When an O atom (bonded to 2 Ga and 1 Zn; 3.54 Å from the defect) at interstitial H (charge -1; as a hydroxyl; nearest metals Ga at 2.4 Å, Zn at 2.5 Å, Ga at 2.8 Å, In at 2.8 Å and Zn at 3.0 Å) in In-Ga-Zn oxide (amorphous, 1:4:1 metal atomic ratio) is calculated with LAK on r2SCAN geometries (remark: such values missed their lab check; a learned potential made the glass; metals trap two of the electrons, and in HSE06 such forms are almost never as stable as charge +1), the quadrupole coupling C_Q of ¹⁷O is 5.48 MHz. When the intermediate in the aqueous cleavage of the Sc-N bond of ScCl2(H2O)-NHSc(OH)2(H2O) (a cluster model of ScN) by HCl (3 further explicit waters, etchant at 1 mol/L, its parts already together, a path on which the metal first binds the new group; at this point: with the bond whole and a new group other than water on the metal) is calculated with B3LYP-D4/C-PCM, the Sc-N distance (bond to the leaving group) is 2.214 Å. When [Ni(C₂H₃O₂)₃(H₂O)₃]⁻(aq) (octahedral, triplet, ligand bound by 3 carboxyl O; ligand, in any protonation state: acetate) is calculated with ωB97M-V/SMD//B3LYP-D4 with no outer waters, the Wiberg bond order from Ni to the ligand's carboxyl O is 0.18 and the Wiberg bond order from Ni to water is 0.16. When the reaction IrCp(CO)2* → Ir(cyclo[CCHCHCHCH])(CO)2* + H* on Ir(111) precovered with 7.4 O per nm² (slab cell with a surface area of 1.61 nm²) is calculated with harmonic transition-state theory on optB88-vdW//rev-vdW-DF2 (remark: the same calculation in rev-vdW-DF2 missed its lab check on clean surfaces' barriers; the barrier may be far too high, as the path may not begin at the reactant's lowest pose; may be too fast, as any rise to the separated fragments isn't counted), the log10 of the forward rate constant in s⁻¹ (200 °C) is -3.6, the log10 of the forward rate constant in s⁻¹ (300 °C) is -0.7, the log10 of the forward rate constant in s⁻¹ (400 °C) is 1.3 and the log10 of the reaction probability per collision from the gas (300 °C, if the layer doesn't block it) is -0.3.